Within r2SCAN+rVV10, Tl3Pb2NpTe6 (space group C2/m, monoclinic) is found to have an absolute local spin moment on Np including SOC of 3.10 Bohr magnetons and a total spin moment M_spin with spin–orbit coupling (SOC) of 2.79 μB per formula unit.
Within r2SCAN+U, AgMnAuO4 (space group Imma, orthorhombic) is found to have an absolute local spin moment on Mn including SOC of 2.58 Bohr magnetons.
Within r2SCAN, Cr2CoIr9 (space group P4/mmm, tetragonal) is found to have an absolute local spin moment on Cr including SOC of 2.37 Bohr magnetons, an absolute local spin moment on Co including SOC of 1.89 Bohr magnetons, an absolute local spin moment on Ir including SOC of 0.30 Bohr magnetons and a total spin moment M_spin with spin–orbit coupling (SOC) of 0.42 μB per formula unit.
Within r2SCAN+rVV10, KSrNpBr6 (space group P-31c, trigonal) is found to have an absolute local spin moment on Np including SOC of 3.63 Bohr magnetons.